Simulation summary

compound & symmetry & theory & remark & result & expt. \\
\hline
α-elemental tin & Fd-3m, cubic & DFT-LDA & - & density of states within about 0.2 eV of the Fermi level 0.029 states/eV per atom; shear modulus (Hill average) 27.84 GPa; Young's modulus (Hill average) 69.43 GPa; elastic constant C11 72.38 GPa; elastic constant C12 32.39 GPa; elastic constant C44 34.75 GPa & C11 69 GPa (semiconducting form), C12 29 GPa (diamond), C44 36 GPa (gray tin (α), single crystal); Sn (I41/amd): shear modulus 18.4 GPa (cast), Young's modulus 45 GPa (approximate) \\
tungsten silicide (WSi2) & P6/mmm, hexagonal & DFT-LDA & doubtful & density of states within about 0.2 eV of the Fermi level 0.418 states/eV per atom & - \\